First-principles data

With PBE+D3(BJ), we obtain for ZrPCl (P3m1) (-1.2% biaxial strain in the (0001) plane) an E_strain of 3.111 meV/atom and an average in-plane stress (tensile positive) of -1.574 GPa.
With GFN1-xTB (tight binding), we obtain for ZrTi5N6 (C2/m) (+1.2% uniaxial strain along [010]) an E_strain of 1.674 meV/atom and a stress along the uniaxial loading direction (positive for tension) of 3.507 GPa.